{"formula": "ScCuIn2", "sg": "Cmcm, #63", "xc": "r2SCAN meta-GGA", "colour CIELAB (L*)": 77, "colour CIELAB (a*)": 1, "colour CIELAB (b*)": 1, "colour CIELAB (C*)": 2}
{"formula": "La6Si2AsI3", "sg": "C2/m, #12", "xc": "r²SCAN+rVV10", "colour CIELAB (L*)": 58, "colour CIELAB (a*)": 1, "colour CIELAB (b*)": -9, "colour CIELAB (C*)": 9}
{"formula": "Pd4Cu3In", "sg": "P4/mmm", "xc": "r2SCAN meta-GGA", "colour CIELAB (L*)": 82, "colour CIELAB (a*)": 0.00, "colour CIELAB (b*)": 5, "colour CIELAB (C*)": 5}
{"formula": "NdNi2In", "sg": "Pmma", "xc": "r2SCAN meta-GGA", "colour CIELAB (L*)": 79, "colour CIELAB (a*)": -1, "colour CIELAB (b*)": 0.00, "colour CIELAB (C*)": 1}
{"formula": "VWMoRu", "sg": "F-43m, #216", "xc": "r2SCAN meta-GGA", "colour CIELAB (L*)": 83, "colour CIELAB (a*)": -1, "colour CIELAB (b*)": -1, "colour CIELAB (C*)": 1}
{"formula": "PdAs", "sg": "P63/mmc, #194", "xc": "r2SCAN meta-GGA", "colour CIELAB (L*)": 85, "colour CIELAB (a*)": 0.00, "colour CIELAB (b*)": 8, "colour CIELAB (C*)": 8}
{"formula": "BaIr4Sn6", "sg": "I-42m, #121", "xc": "r2SCAN meta-GGA", "colour CIELAB (L*)": 76, "colour CIELAB (a*)": -1, "colour CIELAB (b*)": 0.00, "colour CIELAB (C*)": 1}
{"formula": "Y6Zn2Ga", "sg": "Immm, #71", "xc": "r2SCAN meta-GGA", "colour CIELAB (L*)": 79, "colour CIELAB (a*)": 3, "colour CIELAB (b*)": 5, "colour CIELAB (C*)": 6}
{"formula": "Ba5Ga5Bi", "sg": "P-6m2, #187", "xc": "r2SCAN meta-GGA", "colour CIELAB (L*)": 74, "colour CIELAB (a*)": 3, "colour CIELAB (b*)": -1, "colour CIELAB (C*)": 4}
{"formula": "BaAu2Si", "sg": "I-42d, #122", "xc": "r2SCAN meta-GGA", "colour CIELAB (L*)": 72, "colour CIELAB (a*)": 2, "colour CIELAB (b*)": 3, "colour CIELAB (C*)": 3}
{"formula": "orthorhombic Mo2C", "xc": "r2SCAN meta-GGA", "colour CIELAB (L*)": 81, "colour CIELAB (a*)": -3, "colour CIELAB (b*)": 1, "colour CIELAB (C*)": 3}
{"formula": "Ba4Pt2In3", "sg": "C2/m, #12", "xc": "r2SCAN meta-GGA", "colour CIELAB (L*)": 76, "colour CIELAB (a*)": 2, "colour CIELAB (b*)": 10, "colour CIELAB (C*)": 10}
{"formula": "SrPtAl2", "sg": "Cmcm, #63", "xc": "r2SCAN meta-GGA", "colour CIELAB (L*)": 76, "colour CIELAB (a*)": 3, "colour CIELAB (b*)": 12, "colour CIELAB (C*)": 12}
{"formula": "ordered Ba0.75Sr0.25", "sg": "P4/mmm, #123", "xc": "r2SCAN meta-GGA", "colour CIELAB (L*)": 77, "colour CIELAB (a*)": 1, "colour CIELAB (b*)": 5, "colour CIELAB (C*)": 5}
{"formula": "LaSn2S4", "sg": "Cmcm, #63", "xc": "r²SCAN+rVV10", "colour CIELAB (L*)": 68, "colour CIELAB (a*)": -3, "colour CIELAB (b*)": -3, "colour CIELAB (C*)": 5}
{"formula": "Y4AlSi3", "sg": "Pmm2, #25", "xc": "r2SCAN meta-GGA", "colour CIELAB (L*)": 71, "colour CIELAB (a*)": 0.00, "colour CIELAB (b*)": 0.00, "colour CIELAB (C*)": 0.00}